First-principles data

crystal; system; method; remark; log10 r (r in s⁻¹ per free site), from the gas phase at 1 Torr and 300 °C; log10 r (r in s⁻¹ per free site), from the gas phase at 1 Torr and 400 °C; log10 of the rate coefficient in s⁻¹ for crossing the barrier out of the adsorbed state at 100 °C; log10 of the rate coefficient in s⁻¹ for crossing the barrier out of the adsorbed state at 200 °C; log10 of the rate coefficient in s⁻¹ for crossing the barrier out of the adsorbed state at 300 °C; log10 of the rate coefficient in s⁻¹ for crossing the barrier out of the adsorbed state at 400 °C
silanol-terminated SiO2(101) in the α-cristobalite structure, α_OH = 4.9 OH/nm² (single silanols only); "reaction O-AlMeCl* + H2O → O-AlCl(OH)* + CH4 (co-reactant's ligand exchange; following O-H* + AlMe2Cl → O-AlMeCl* + CH4; the grafted Al is bonded to one O and one OH of the surface), 1.63 nm² cell"; transition-state theory on r²SCAN+rVV10; this method missed its lab check on barriers; 1.7; 1.6; -1.4; 1.4; 3.2; 4.5